Within transition-state theory on optB88-vdW//r2SCAN+rVV10, the reaction Mo(CO)6 → Mo(CO)5* + CO* at a full inhibitor layer of 2,2,6,6-tetramethyl-3,5-heptanedione (enol) (bound by Hthd → C11H19O2* + ½ H2; 1.3 per nm²), less one molecule per cell, on clean molybdenum (110) surface (in-plane cell area 1.54 nm², pressure of the gas 10 Pa) (remark: not checked against measurements; from a constrained structure, not a true saddle; with estimated vibrations) is found to have a lg(k/s⁻¹) for the reaction starting from the adsorbed state, 250 °C of 12.1.
Within LAK on r2SCAN geometries, an O atom (neighbours Ga at 1.85 Å (which has 4 O), Ga at 1.93 Å (4 O), Zn at 1.97 Å (4 O); 3.58 Å from the defect) at an O vacancy holding one H (charge -1; as H on metal; the missing O was bonded to 2 In and 1 Ga; nearest metals Ga at 1.8 Å, In at 1.8 Å, In at 2.0 Å, Ga at 3.2 Å and Ga at 3.2 Å) in amorphous In-Ga-Zn oxide (In:Ga:Zn = 1:3:2) (remark: such values missed their lab check; a learned potential made the glass; it may ionize in a larger cell; metals trap two of the electrons, and in HSE06 such forms are almost never as stable as charge +1) is found to have a ¹⁷O quadrupolar coupling constant C_Q of 4.47 MHz and an asymmetry parameter η of the electric field gradient tensor of 0.47.
Within r2SCAN+rVV10, the reaction O-H* + Ru(PhEt)(Et-chd) → O-Ru(Et-chd)(PhEt·H)* (Ru(PhEt)(Et-chd) = (1-ethyl-1,4-cyclohexadiene)(ethylbenzene)ruthenium) on amorphous HfO2 with 6.7 OH per nm² (1.19 nm² cell) (remark: this method missed its lab check on barriers; a lower path may exist; crowded by its periodic images; one patch of a glass that a learned potential made) is found to have a surface reaction barrier starting from the adsorbed state of 1.96 eV and an energy of the transition state with respect to the separated reactants of 0.56 eV.
gaseous TiEtCl3 (name: trichloro(ethyl)titanium) was studied in binary-encounter-Bethe (BEB) theory on Hartree-Fock orbitals with an ωB97M-V threshold (remark: not checked against measurements; Hartree-Fock's electronic state may differ from DFT's), where its maximum of the total ionization cross section σ$_{ion}$(E) for electron collisions equals 17.2 Å² and its position of the maximum in the electron ionisation cross-section equals 74 eV.
gaseous PH(iPr) (name: hydrido(isopropyl)phosphorus) was studied in binary-encounter-Bethe (BEB) theory on Hartree-Fock orbitals with an ωB97M-V threshold (remark: not checked against measurements), where its maximum of the total ionization cross section σ$_{ion}$(E) for electron collisions equals 12.1 Å² and its position of the maximum in the electron ionisation cross-section equals 69 eV.
Within ωB97M-V//ωB97X-D3(BJ), the homogeneous gas-phase silylation step B(CH$_{3}$)$_{3}$ + Si$_{2}$H$_{6}$ → CH$_{3}$B(CH$_{3}$)SiH$_{3}$ + SiH$_{3}$CH$_{3}$ (remark: not checked against measurements) is found to have a heat of reaction ΔH at 298 K of 28.4 kJ/mol, a free enthalpy of reaction Δ$_{r}$G at 100 °C and 1 bar of 25.9 kJ/mol, a free enthalpy of reaction Δ$_{r}$G at 200 °C and 1 bar of 24.9 kJ/mol, a free enthalpy of reaction Δ$_{r}$G at 300 °C and 1 bar of 23.8 kJ/mol and a free enthalpy of reaction Δ$_{r}$G at 400 °C and 1 bar of 22.7 kJ/mol.
The etch step (*O)SiF3 + CF2(g) → SiF3-CF2-*O (CF2 inserting into the Si-O back bond; once the site has reacted with 1 HF) on α-quartz SiO2(0001) with 9.7 geminal silanols per nm² (1.44 nm² cell) was studied in ωB97M-V//r2SCAN+rVV10 (remark: r2SCAN+rVV10 missed its lab check on barriers; a higher saddle may lie on the way), where its E(TS) − E(adsorbed state) equals 1.61 eV, its E$_{TS}$ − E$_{separated}$ reactants equals 1.26 eV and its activation barrier in the reverse direction equals 1.72 eV.
The reaction Ru(tmm)(CO)3 → Ru(tmm)(CO)2* + CO* (Ru(tmm)(CO)3 = tricarbonyl(trimethylenemethane)ruthenium) at a full inhibitor layer of 1-hexyne (bound by BuCCH → C6H9* + ½ H2; 6.3 per nm²), less one molecule per cell, on bare Ru(0001) (1.57 nm² cell, gas at 10 Pa) was studied in transition-state theory on optB88-vdW//r2SCAN+rVV10 (remark: not checked against measurements; from a constrained structure, not a true saddle; other bonds change too; the top may be a constrained point on the way into the layer; with estimated vibrations), where its lg(k/s⁻¹) for the reaction starting from the adsorbed state, 250 °C equals -24.7.
Within r2SCAN, an O atom (bonded to 1 In and 2 Ga; 2.49 Å from the defect) at interstitial H (charge -1; as H on metal; nearest metals Zn at 1.6 Å, In at 2.1 Å, Zn at 2.1 Å, Ga at 3.0 Å and In at 3.2 Å) in low-density amorphous InGaZnO$_{4}$ (4.75 g/cm³) (remark: not checked against measurements; a learned potential made the glass; usually not the lowest form at this charge; without the cell's charged background, about 0.2 eV higher per unit of positive charge; with the core hole its sign may differ) is found to have an initial-state O 1s core-level binding energy shift relative to the O average in the defect-free film of 0.38 eV and an initial-state oxygen 1s core-electron binding energy minus that of the same atom without the defect of -0.12 eV.
Within ωB97M-V/C-PCM//B3LYP-D4, aqueous Si-N bond scission in Si(NH$_{2}$)$_{3}$-NHSiH$_{3}$ (a cluster representing silicon nitride) by HF in the presence of H$_{3}$O⁺ (reactants plus 3 explicit H2O, preformed etchant complex conc. 1 M, associative mechanism) (remark: this method missed its lab check) is found to have a ΔG of the reactant complex vs. separated reactants (25 °C) of -40.5 kJ/mol, a free energy of the Si–F bond-forming transition state TS1 relative to the isolated reactants at 25 °C of -28.6 kJ/mol, a Gibbs free energy at 25 °C of adduct intermediate Int1 referenced to the infinitely separated reactants of -117.8 kJ/mol, a Gibbs free energy of TS2 (Si–O bond formation) relative to the separated reactants at 25 °C of -85.1 kJ/mol, a Gibbs free energy of the second intermediate (adduct) relative to the separated reactants at 25 °C of -94.2 kJ/mol and a ΔG(separated reactants → TS3) at 25 °C with 2 H transfers in TS3 of -92.1 kJ/mol.
Within HSE06 on r2SCAN+rVV10 geometries, layered hexagonal AlN (layers constrained to be planar) co-doped with 4.17% Ca on the cation sublattice and 4.17% O on the anion sublattice (zero pressure, one Al$_{46}$Ca$_{2}$N$_{46}$O$_{2}$ SQS) (remark: not checked against measurements) is found to have a valence band top measured from that of the wurtzite phase, using anion alignment of 0.97 eV and a CBM offset from the wurtzite phase with alignment at the anions of 0.29 eV.
a pair of neutral Be and Rb atoms in vacuum (b = 0 trajectory on the lowest electronic state found, as a function of relative translational energy) was studied in scalar-relativistic Hartree-Fock (remark: not checked against measurements), where its closest-approach distance at 1000 eV equals 0.3404 angstrom and its closest-approach distance at 3000 eV equals 0.1984 angstrom.
Within scalar-relativistic PBE0, a pair of neutral Co and Os atoms in vacuum (b = 0 trajectory on the lowest electronic state found, as a function of relative translational energy) (remark: not checked against measurements) is found to have a closest-approach distance at 300 eV of 0.852 angstrom, a closest-approach distance at 1000 eV of 0.646 angstrom and a closest-approach distance at 3000 eV of 0.471 angstrom.
gaseous [InH2(NEt2)]2 was studied in PBE0-D3(BJ), where its coordination bond length In-H, central atom to ligand equals 1.724 angstrom, its coordination bond length In-N, central atom to ligand equals 2.230 angstrom, its partial charge on the central In from IAO population analysis equals 0.60 e, its Bader partial charge on the In centre equals 1.28 e and its M···M distance (M = central atom) equals 3.254 angstrom.
Within r2SCAN on HSE06 geometries, substitutional Ni in silicon (Si) (charge -2, spin 1, about C3v symmetry, nucleus: Si with 4 Si at 2.36 Å, 5.9 Å from the atom with the most spin, mean of 6 alike) is found to have a net spin within the atom's Voronoi cell of 0.028 electrons.
S substituting for Cu at the (211) twin boundary in θ-CuAl2 (1.36 at/nm² of solute) was studied in r2SCAN (remark: not checked against measurements; may include another fault beside the boundary), where its energy of segregation from the same kind of site in bulk CuAl$_{2}$ to the most stable site (negative if bound) equals -0.89 eV.
Within PBEsol, phosphorus at the Σ5 (210)[001] symmetric tilt grain boundary in fcc copper (one solute per 0.86 nm² of boundary area) (remark: only its sign in r2SCAN was checked against measurements) is found to have a Rice-Wang strengthening energy per solute atom (positive = strengthening, negative = embrittling), solute in its most stable site on either fracture surface of -0.57 eV.
(Ca, Zr)-codoped w-Al$_{0.75}$Sc$_{0.25}$N with Ca on 8.33% and Zr on 8.33% of cation sites (cell and ions relaxed to zero stress, one Al$_{28}$Sc$_{12}$Zr$_{4}$Ca$_{4}$N$_{48}$ SQS cell, single ferroelectric domain) was studied in LDA (remark: not checked against measurements), where its piezoelectric coefficient e$_{33}$ equals 3.08 C/m2, its piezoelectric coefficient e$_{31}$ equals -0.84 C/m2, its piezoelectric coefficient e$_{15}$ equals -0.28 C/m2 and its piezoelectric modulus e$_{31}$,f of a laterally clamped film equals -3.39 C/m2.
Within PBEsol, an interstitial H atom in orthorhombic titanium disilicide (TiSi$_{2}$) [Cmcm, #63] (remark: not checked against measurements) is found to have a formation energy above that of the most favorable H site, at the Ti-rich extreme where the formation energy of a native defect falls to zero of 0.86 eV, a formation energy above that of the most favorable H site, at the Si-rich extreme where the formation energy of a native defect falls to zero of 0.37 eV and a formation energy above that of the most favorable H site, for chemical potentials at the middle of their allowed range of 0.23 eV.
Within ωB97M-V/SMD//B3LYP-D4, the aqueous cleavage of the Si-Si bond of Si(OSiH3)(SiH3)(OH)-SiH3 (a cluster model of silicon with oxygen) by water (associative route in pure H₂O, 3 explicit waters in addition to the reactants) (remark: this method missed its lab check) is found to have a Gibbs free energy barrier at 25 °C (largest rise from the reactants or any preceding minimum) of 87.7 kJ/mol and a log10(k$_{Eyring}$/s⁻¹) per bond at 25 °C in pure water of -2.6.
Within ωB97M-V//r2SCAN+rVV10, AlCl3/hydroxylated wz-ZnO(0001) with a bridging OH coverage of 5.6 nm⁻² (coverage 0.92 per nm², intact) (remark: not checked against measurements; partly dissociated, with a bond stretched by over 18%; the slab has an unscreened polarization field; counts from the monomer, though the vapour can be largely dimers; at best metastable, as a reacted form is lower in r2SCAN+rVV10; a bond of the surface opens) is found to have an adsorption energy E$_{ads}$ (negative = exothermic) of -3.96 eV.
a Mo vacancy near the interface of h-BN on monolayer MoS2 (depth 3.1 Å in the MoS$_{2}$ monolayer from interface 2, 6 S neighbours) was studied in TASK (remark: one site in one model; the carrier is trapped on other atoms nearby; not converged with the cell's size; a broken-symmetry spin state; the same calculation in HSE06 missed its lab check), where its defect level (0/-1) above the valence band edge of monolayer MoS$_{2}$ equals 0.76 eV and its defect level (-1/-2) above the valence band edge of monolayer MoS$_{2}$ equals 1.50 eV.
Hf(NEt2)4 adsorbed on β-Si3N4(0001) with 6.0 NH2 and 6.0 NH per nm² (non-dissociative adsorption, θ = 0.67 nm⁻²) was studied in r2SCAN+rVV10, where its surface distortion energy equals 0.02 eV, its deformation energy of the adsorbate equals 0.19 eV, its interaction term of the adsorption energy, with adsorbate and surface in their deformed geometries equals -1.18 eV and its non-local van der Waals contribution to the adsorption energy equals -0.81 eV.
H⁺ release from [Sb(OH)(H$_{2}$O)$_{4}$]²⁺ yielding [Sb(OH)$_{2}$(H$_{2}$O)$_{2}$]⁺ + H$_{2}$O in water was studied in LC-ωPBE-D3(BJ)/SMD//B3LYP-D4 with no outer waters and a literature proton hydration energy (remark: the same calculation in ωB97M-V/SMD missed its lab check; the method's mean absolute error on like measurements is 4.1 log units), where its pK_a at 25 °C equals -8.1.
The H adatom on the (111) surface of cubic platinum (Pt) [Fm$\bar{3}$m, #225] (surface: vicinal (557) (no reconstruction), step: type A (close-packed, square microfacet), terrace width: 13.6 Å, coverage: 1 H per 8.3 Å of step, site: terrace-center hcp, coordination: 3 terrace Pt) was studied in RPBE on rescaled PBEsol geometries (remark: not checked against measurements; a single point with large forces left, so relaxing it would change the energy), where its ΔE vs. lowest-energy terrace site equals 0.09 eV.
Within RPBE on r2SCAN geometries, the Ge knock-on in cubic ordered Si$_{0.5}$Ge$_{0.5}$ [F$\bar{4}$3m, #216] (one simulation of a primary knock-on atom with 4 bonds to silicon, 0 K cell of 144 atoms, launched with 11.9 eV roughly 3° off [$\bar{1}$$\bar{1}$$\bar{1}$] and 3° from head-on toward a bonded neighbor, launch line passing 0.1 Å from the silicon atom 2.4 Å ahead) (remark: not checked against measurements) is found to have a stored energy of the relaxed damage of 5.94 eV.
Within rev-vdW-DF2, the reaction cyclo[CCH2CH2CH(O)CHCH2CH2CH]* + O* → cyclo[CCH(O)CH2CH2CCHCH2CH2]* + OH* on Rh(111) (remark: this method missed its lab check) is found to have an activation barrier from reactants adsorbed at infinite separation of 1.11 eV.
the aqueous conversion of [Cu(OH)3(H2O)] (square planar, singlet) to [Cu(OH)3(H2O)2] (square pyramidal, singlet) (atom balance closed with H2O(liq)) was studied in ωB97M-V/SMD//B3LYP-D4 with no outer waters (remark: not checked against measurements), where its standard Gibbs energy change (ΔG°, 25 °C) equals 4.1 kJ/mol.
the SnF$_{2}$ + F⁺ dissociation channel of isolated SnF$_{3}$⁺ was studied in ωB97M-V//ωB97X-D3(BJ) (remark: not checked against measurements), where its E$_{diss}$ at 0 K equals 9.85 eV.
Within HSE06 (relaxed in HSE06), one extra H2O molecule (intact or dissociated into two OH groups) in amorphous In-Ga-Zn-O (In:Ga:Zn = 10:1:1) (at a site beside a void where it rests at charge 0 as two hydroxyls, with O bonded to Zn at 2.11 Å, In at 2.16 Å, In at 2.26 Å, and O bonded to Zn at 2.10 Å, In at 2.14 Å, In at 2.39 Å, Fermi level at the conduction band minimum, against water vapour) (remark: a learned potential made the glass; not checked against measurements, and a related check on crystals missed; without dispersion; one site in one model) is found to have a defect formation energy E^f[X^q] for q = 0 of -0.94 eV.
Within r2SCAN+rVV10, polar o-phase ZrO$_{2}$ (Pca2_1) doped with Al on 6.25% of cation sites, with 1.56% of the O sites vacant for charge compensation and a further 3.12% vacant uncompensated (zero pressure, one Zr$_{30}$Al$_{2}$O$_{61}$ SQS) (remark: not checked against measurements) is found to have a calculated E$_{g}$ (counting any defect levels) of 1.04 eV.
The ligand transfer O* + NbCl5 → O-NbCl4* + Cl*, which hands Cl to a top Mo atom (originally bonded to 6 O) on bare (010) surface of α-MoO$_{3}$ (simulation cell with a 1.29 nm² cross-section parallel to the surface) was studied in r2SCAN+rVV10 (remark: not checked against measurements; the slab may be too thin), where its ΔE$_{ads}$ before reaction (negative if bound) equals -0.82 eV and its reaction energy relative to the separated reactants equals 0.44 eV.